First-principles data

crystal & case & functional & mixing enthalpy ΔH_mix with respect to Mo2S3Se and Mo2S3Te in the same 2D structure [meV per atom] \\
\hline
Mo4S6TeSe & two-dimensional crystal & Stillinger-Weber (force field) & 0.682 \\